reaction Si3H8* → SiH3SiH2* + SiH3* on Si-terminated IrSi(011) (axes b < a < c) precovered with 5.1 F per nm², simulation cell of 1.57 nm² in the surface plane / RPBE//rev-vdW-DF2 (remark: not checked against measurements; an adsorbed state may be short-lived; it may split as it lands; a bond is so stretched that an adsorbate may be little more than its pieces) / reaction energy relative to isolated adsorbed species, without coadsorbate interactions -2.12 eV
GaN, Fe–Li defect pair (Fe<sub>Ga</sub>–Li<sub>Ga</sub>), charge +1, spin 3, about Cs symmetry, nucleus: Ga with 4 N at 1.93 to 1.96 Å, 3.2 Å from the atom with the most spin, mean of 2 alike, the higher in isotropic coupling's size of 2 such / r2SCAN on HSE06 geometries (remark: may be spin-contaminated; the isotropic part lacks core polarization; in a test radical the isotropic part was over 25% off the all-electron value) / A<sub>iso</sub>(⁶⁹Ga) 13.4 MHz / b(⁶⁹Ga) (axial hf term, A∥ = a + 2b) 1.70 MHz
low-cristobalite SiO<sub>2</sub>(101) (single-silanol coverage: 4.9 nm⁻²), band of the Hf-O stretch of OH bonded to Hf (one mode per cell) at the reacting site before the step Hf-O-H* + Zr(NMe2)4 → Hf-O-Zr(NMe2)3* + HNMe2 (earlier: HfCl4 binds at O-H and loses Cl as HCl, then H2O replaces the grafted group's Cl with OH, releasing HCl (three times)), lateral cell size 1.6 nm² / rev-vdW-DF2 (remark: such values missed their lab check in r2SCAN+rVV10; less sure, as it couples to atoms that were held) / harmonic wavenumber 685 cm-1
a-InZnO (In:Zn = 2:1), O atom (bonded to 3 In and 1 Zn; 3.72 Å from the defect) at interstitial H (charge -1; as a hydroxyl; nearest metals In at 2.4 Å, In at 2.5 Å, Zn at 2.6 Å, In at 2.7 Å and In at 2.8 Å) / HSE06 on r2SCAN geometries (remark: such values missed their lab check; a learned potential made the glass; it may ionize in a larger cell; metals trap two of the electrons, and in HSE06 such forms are almost never as stable as charge +1; includes a lasting rearrangement of the glass) / C_Q(¹⁷O) 2.84 MHz
single Al adatom on bare CoSi2(111), ending in a Si-Co-Si trilayer / r2SCAN+rVV10 (remark: this method missed its lab check on metal adatoms) / E<sub>b</sub> of the adatom relative to the free atom (negative = bound) -4.769 eV
gaseous W(CO)(NH3), name: ammine(carbonyl)tungsten / binary-encounter-Bethe (BEB) theory on G0W0 levels//ωB97X-D3(BJ) (remark: not checked against measurements) / k<sub>ion</sub> (Maxwellian electrons, k<sub>BT</sub> = 2 eV) 4.3e-15 m³/s / k<sub>ion</sub> (Maxwellian electrons, k<sub>BT</sub> = 3 eV) 1.6e-14 m³/s / k<sub>ion</sub> (Maxwellian electrons, k<sub>BT</sub> = 5 eV) 5.4e-14 m³/s / k<sub>ion</sub> (Maxwellian electrons, k<sub>BT</sub> = 10 eV) 1.7e-13 m³/s
O vacancy near the o-Hf<sub>0.5</sub>Zr<sub>0.5</sub>O<sub>2</sub>(100)/a-SiO<sub>2</sub> interface, 5.0 Å into the amorphous SiO2 from interface 1, total charge 0, reaction: Si-Si + HF → Si-F + H-Si / HISS + transition-state theory with a kT/h prefactor (remark: one path at one site in one model; may include a change elsewhere in the stack; not checked against measurements) / log10 of the forward rate constant (s⁻¹) from the ZPE-corrected barrier at 125 °C -4.6 / log10 of the forward rate constant (s⁻¹) from the ZPE-corrected barrier at 400 °C 2.8 / base-10 logarithm of the reverse rate constant (s⁻¹) including zero-point energy at 125 °C -26.4 / base-10 logarithm of the reverse rate constant (s⁻¹) including zero-point energy at 400 °C -10.1
Ir(acac)(CO)<sub>2</sub>* → Ir(CO)<sub>2</sub>* + acac* (acac = acetylacetonate) on Ir(211) with a preadsorbed NH layer of 7.7 per nm², 1.82 nm² cell, acac: acetylacetonate / harmonic transition-state theory on optB88-vdW//rev-vdW-DF2 (remark: the same calculation in rev-vdW-DF2 missed its lab check on clean surfaces' barriers; it may split as it lands; may be too fast, as any rise to the separated fragments isn't counted) / lg(k<sub>fwd</sub>/s⁻¹) at 200 °C 10.0 / lg(k<sub>fwd</sub>/s⁻¹) at 300 °C 10.5 / lg(k<sub>fwd</sub>/s⁻¹) at 400 °C 10.9
interstitial O in amorphous In-Ga-Zn-O with an In:Ga:Zn atomic ratio of 1:4:1, site whose q = 0 relaxed structure is a peroxide, cation distances 1.92 Å (Ga) and 1.95 Å (Ga) for one O, 2.03 Å (Ga) and 2.06 Å (Zn) for the other / HSE06 (remark: a learned potential made the glass; not checked against measurements, and a related check on crystals missed; a single hole may be bound too weakly; one site in one model; includes a lasting rearrangement of the glass) / acceptor level (0/-) below E<sub>c</sub> 0.79 eV / double acceptor level (-/2-) below E<sub>c</sub> 1.61 eV / double acceptor level (-/2-) above E<sub>v</sub> 1.41 eV
bond scission in adsorbed C<sub>2</sub>H<sub>6</sub> to give 2 CH<sub>3</sub>* on W(110) / harmonic transition-state theory on rev-vdW-DF2 (remark: this method missed its lab check on barriers; only an estimate, as no saddle converged) / lg(k<sub>fwd</sub>/s⁻¹) at 200 °C 0.5 / lg(k<sub>fwd</sub>/s⁻¹) at 300 °C 2.7 / lg(k<sub>fwd</sub>/s⁻¹) at 400 °C 4.3 / log₁₀(k_−1/s⁻¹), reverse step, per site with θ = 1 for each reacting adsorbate, T = 300 °C -5.1 / log10 γ at 300 °C, γ = reaction probability per gas-surface collision -9.4
amorphous mixed oxide of indium, gallium and zinc in the atomic proportions 1:1:2, O atom (bonded to 2 Ga and 1 Zn; 3.10 Å from the defect) at an O vacancy (charge +2; the missing O was bonded to 4 Zn; nearest metals Zn at 2.2 Å, Zn at 2.5 Å, Zn at 2.6 Å, Ga at 3.3 Å and Ga at 3.6 Å) / LAK on r2SCAN geometries (remark: such values missed their lab check; a learned potential made the glass) / C_Q(¹⁷O) 4.99 MHz
2H-phase WS<sub>2</sub> (P63/mmc) with 2.08% Se-for-S substitution (dopant concentration 7.7×10²⁰ cm⁻³), periodically doped bulk layered solid, neutral dopants, cell held at the pristine r2SCAN+rVV10 size and shape, no spin-orbit interaction / r2SCAN on r2SCAN+rVV10 geometries (remark: the same calculation in HSE06 missed its lab check) / calculated dopant-induced band-gap change ΔE<sub>g</sub> between host-derived band edges -0.008 eV
HfZrO4 (space group Pc), Si on Hf's site next to W on Hf's site, polar orthorhombic phase, Hf and Zr in alternate (001) planes, charge +1, spin 1/2, about C1 symmetry, nucleus: Hf with 7 O at 2.02 to 2.29 Å, 3.75 Å from the atom with the most spin / HSE06 / atomic spin population (Voronoi partitioning) 0.003 electrons / atomic d spin population ρ<sub>d</sub> (PAW sphere) 0.003 electrons
α-Ga<sub>2</sub>O<sub>3</sub> (R-3c) doped with Ta on 6.25% of the Ga sites (2.6×10²¹ cm⁻³), periodically doped with neutral impurities, r2SCAN cell parameters from before doping, excluding SOC / LAK on r2SCAN geometries (remark: not checked against measurements; dopant states pin the Fermi level, so the carrier count is an estimate) / mean energy of the second-lowest majority-spin Ta d level in the conduction band above the valence band edge 5.73 eV / bottom of the second-lowest majority-spin Ta d level in the conduction band above the valence band edge 5.63 eV / top of the second-lowest majority-spin Ta d-derived conduction-band level, measured from the valence band maximum 5.78 eV / occupied fraction of the second-lowest majority-spin Ta d-like level in the CB 0.0 % / Ta weight of the second-lowest majority-spin Ta d level in the CB 73 %
AlI<sub>3</sub>* → AlI<sub>2</sub>* + I* on Rh-precovered Al/Rh-terminated RhAl(110) (15.8 Rh/nm²), simulation cell of 1.01 nm² in the surface plane / harmonic transition-state theory on rev-vdW-DF2 (remark: this method missed its lab check on clean surfaces' barriers; the surface itself rearranges; a bond is so stretched that an adsorbate may be little more than its pieces; an adsorbed state may be short-lived; it may split as it lands; a ligand has nearly left the adsorbed molecule; may be too fast, as any rise to the separated fragments isn't counted) / lg(k<sub>fwd</sub>/s⁻¹) at 200 °C 9.3 / lg(k<sub>fwd</sub>/s⁻¹) at 300 °C 9.8 / lg(k<sub>fwd</sub>/s⁻¹) at 400 °C 10.2
monoclinic ZrO<sub>2</sub>, C–Ga defect pair (C<sub>O</sub>–Ga<sub>Zr</sub>), defect charge -3, O site with CN = 4, host d(O–Zr) = 2.15–2.27 Å / r2SCAN (remark: such values missed their lab check) / initial-state chemical shift of the oxygen 1s binding energy for one atom 3.1 Å from the centre of the defect, referenced to the perfect lattice -0.47 eV / initial-state chemical shift of the oxygen 1s binding energy for one atom 3.3 Å from the centre of the defect, referenced to the perfect lattice -0.53 eV / initial-state O 1s BE shift vs. pristine bulk (one atom at 3.5 Å from the defect center, lower-valued of 2 distinct environments there) -0.62 eV / initial-state chemical shift of the oxygen 1s binding energy, referenced to the perfect lattice, for the atom with the higher value of 2 distinct kinds lying 3.5 Å from the centre of the defect -0.54 eV / initial-state chemical shift of the oxygen 1s binding energy for one atom 3.7 Å from the centre of the defect, referenced to the perfect lattice -0.52 eV / initial-state chemical shift of the oxygen 1s binding energy for one atom 5.0 Å from the centre of the defect, referenced to the perfect lattice -0.67 eV
amorphous mixed oxide of indium, gallium and zinc in the atomic proportions 2:1:3, O atom (bonded to 2 In and 2 Zn; 3.59 Å from the defect) at interstitial H (charge -1; as H on metal; nearest metals Zn at 1.9 Å, In at 1.9 Å, Zn at 2.1 Å, Zn at 2.2 Å and In at 3.4 Å) / r2SCAN (remark: such values missed their lab check; a learned potential made the glass; usually not the lowest form at this charge; includes a lasting rearrangement of the glass) / C_Q(¹⁷O) 3.20 MHz / asymmetry parameter of the nuclear quadrupole interaction 0.34
a-GaZnO (Ga:Zn = 1:2), Ga atom (neighbours O at 1.82, 1.84 and 1.86 Å; H at 1.68 Å; nearest metal Zn at 2.77 Å; 1.68 Å from the defect) at an O vacancy with one H 4.0 Å away (charge -1; as H on metal; the missing O was bonded to 1 Ga and 2 Zn; the metals nearest to the vacant site are Zn at 1.4 Å, Zn at 1.7 Å, Ga at 2.1 Å, Ga at 3.1 Å and Zn at 3.2 Å) / HSE06 on r2SCAN geometries (remark: such values missed their lab check; a learned potential made the glass; metals trap two of the electrons, and in HSE06 such forms are almost never as stable as charge +1) / ⁷¹Ga quadrupole coupling C_Q (eQV_zz/h) -12.4 MHz / asymmetry parameter of the nuclear quadrupole interaction 0.67
HfO<sub>2</sub> (amorphous, surface OH: 6.7 nm⁻²), band of the O-H stretch of weakly hydrogen-bonded OH bonded to two Hf (the higher in wavenumber of 2 such; 2 modes per cell) at the reacting site after the step O-H* + HfCl4 → O-HfCl3* + HCl, lateral cell size 1.2 nm² / r2SCAN+rVV10 (remark: one small patch, and a learned potential made the glass; the product may have lower forms) / mean length of the bonds involved in the stretch 0.965 Å / Cartesian spring constant between the bonded atoms along the internuclear axis 47.7 eV/Å² / hydrogen-bond length from H to Cl or O 2.57 Å
a-InGaO (In:Ga = 1:1), O atom (bonded to 3 In at 2.09 to 2.16 Å), melt-quench model no. 5, without defects / r2SCAN with semicore states (remark: such values missed their lab check; a learned potential made the glass) / C_Q(¹⁷O) 4.67 MHz
β-Si<sub>3</sub>N<sub>4</sub>, Al–Al defect pair (Al<sub>Si</sub>–Al<sub>Si</sub>), most stable configuration of each charge state / r2SCAN (remark: one charge would lose its carrier to a band; not checked against measurements) / acceptor level (0/-) above E<sub>v</sub> -0.33 eV / d(E<sub>T</sub> − E<sub>V</sub>)/dp, 0/-1 level 15 meV/GPa / pressure derivative of the (0/-1) level depth below the conduction-band minimum 0 meV/GPa
the aqueous cleavage of the Ga-As bond of Ga(OH)2(H2O)-AsH2 (a cluster model of GaAs) by HF, 1 further explicit water, etchant at 1 mol/L, a path on which the metal first binds the new group / ωB97M-V/C-PCM//B3LYP-D4 (remark: this method missed its lab check; the metal has fewer neighbors than in many solids, so may react far more easily than its film; the metal may hold too few waters; ωB97M-V's barriers on metals are below measured ones) / maximum Gibbs energy rise from the reactants or any minimum to a later transition state at 25 °C 89.0 kJ/mol / common logarithm of the transition-state theory (TST) rate per bond per second in 1 molar etchant at 25 °C -2.8
second transition state in the aqueous oxidation of the Ge-Ge bond of Ge(GeH3)(OH)2-GeH3 (a cluster model of germanium) by peracetic acid, 3 further explicit waters, etchant at 1 mol/L, multistep oxidation; at this point: 2 Ge-O bonds form, Ge-Ge breaks and O-O breaks / ωB97M-V/SMD//B3LYP-D4 (remark: probably too high, as this functional overestimates saddles with a long O-O bond) / WBI(Ge–Ge_leaving) 0.65 / IAO charge on the central Ge atom 0.99 e / q<sub>IAO</sub>(leaving Ge) 0.33 e / WBI of the forming Ge–O bond 0.06
polar orthorhombic (Pca21) Hf0.5Zr0.5O2 with Mg on 6.25% of the cation sites and Ta on 12.5% of the cation sites, stress-free, one quasi-random Hf13Zr13Ta4Mg2O64 cell, uniform polarization reversal through the tetragonal structure / r2SCAN+rVV10 (remark: the tetragonal structure is distorted) / transition-state cell volume normalized per cation site 33.36 Å^3 / calculated VBM–CBM gap (at the transition state) 4.1 eV
saddle point for the gas-phase Al(CH<sub>3</sub>)<sub>3</sub> + O → Al(CH<sub>2</sub>)(CH<sub>3</sub>)<sub>2</sub> + OH abstraction reaction, on the triplet surface / ωB97X-D3(BJ) / excess of spin-up over spin-down electrons on the first reactant's atoms 1.40
hexagonal TaN (space group P-62m), Bi-on-Ta substitution (Bi<sub>Ta</sub>), lowest-energy inequivalent site / RPBE on r2SCAN geometries (remark: not checked against measurements; may not be converged with the cell's size) / heat of solution of bismuth (references: bulk Bi and bulk Ta) 5.08 eV
amorphous In-Ga-Zn oxide (In:Ga:Zn = 1:2:1), O atom (neighbours Ga at 1.84 Å (which has 4 O), Zn at 2.00 Å (4 O), In at 2.07 Å (6 O)), defect-free, quenched sample 6 / r2SCAN (remark: not checked against measurements; a learned potential made the glass) / initial-state O 1s core-level binding energy shift relative to the O average in the defect-free film -0.18 eV
OH- and H-passivated Si(100)-2×1 (one of each per dimer, OH lining one side of the row and H the other), O atom (in a molecule with no bond to the surface; bonded to H and O; accepting an H bond from O, donating an H bond to O; one of 2 alike) of intact adsorbed H2O2, coverage 0.85 × 10¹⁴ cm⁻² / r2SCAN ΔSCF on r2SCAN+rVV10 geometries (remark: not checked against measurements; the surface is metastable, as it has a lower form; at best metastable, as a reacted form is lower; less sure, as electrons probably drifted into a level that the hole pulls down; a charge-transfer final state, so the main line may lie higher) / O 1s CLS vs. gaseous H<sub>2</sub>O<sub>2</sub> (O site bonded to H and O) -3.28 eV / final-state term of the O 1s core-level binding energy shift relative to the free H<sub>2</sub>O<sub>2</sub> molecule, O bonded to H and O -3.26 eV
previously adsorbate-free noncrystalline InGaZnO<sub>4</sub> surface in which 7.7 oxygen atoms per nm² have been exchanged for sulfur, lateral cell area of 1.16 nm² / r2SCAN+rVV10 (remark: a rebuilt layer, which a real surface needn't reach; one patch of a glass that a learned potential made; the slab may be too thin) / ⟨q<sub>Bader</sub>⟩ before modification, surface Ga sites taking up 1 added S 1.91 e / mean Bader charge of surface Ga bonded to 1 added S, after modification 1.77 e / average backbond length to O before the modification for surface Ga bound to 1 of the added S (intact backbonds only) 1.868 Å / mean bond distance from surface Ga carrying 1 added S to its back-bonded O neighbors, intact bonds, after modification 1.885 Å
OH/H-terminated Ge(100)-(2×1), one OH and one H per dimer with the OH all on one side of the row, with 0.8 OH per nm² replaced by F, lateral cell area of 1.28 nm² / r2SCAN+rVV10 (remark: from a provisional projection) / mean ICOHP of the intact Ge–Ge back bonds before modification, for surface Ge bonded to 1 F of the added atoms -5.10 eV / avg. ICOHP (Ge–Ge back bonds, intact), after modification, surface Ge bound to 1 added F -5.14 eV
surface step MoO<sub>2</sub>Cl<sub>2</sub>* + Si* → MoO<sub>2</sub>Cl* + SiCl* on the Si-terminated Mo<sub>3</sub>Si(110) surface carrying 8.9 preadsorbed Si per nm², simulation cell of 1.35 nm² in the surface plane / rev-vdW-DF2 (remark: the surface itself rearranges; the layer rearranges into a higher form than its reference, and a lower one may exist; a lower path, on which other bonds change too, may exist; further bonds break past the saddle) / transition-state Mo–Cl bond length for the bond being broken 2.57 Å / Cl-Si bond length in the transition state (forming bond) 2.31 Å / transition-state imaginary-mode wavenumber with immobile slab atoms, sign dropped 15 cm-1 / net adsorbate charge at the transition state from Bader analysis -2.38 e / change in forward activation energy on including zero-point energy -0.01 eV
AlCl3 on Al-terminated γ-TiAl(110) with 6.6 I nm⁻² preadsorbed, 1.37 nm² cell / rev-vdW-DF2 (remark: the surface itself rearranges; may include a further rebuilding of the surface) / net adsorbate charge (Bader partitioning of the electron density) -0.08 e / adsorption-induced work function change 0.78 eV / largest harmonic frequency of the adsorbed species 554 cm-1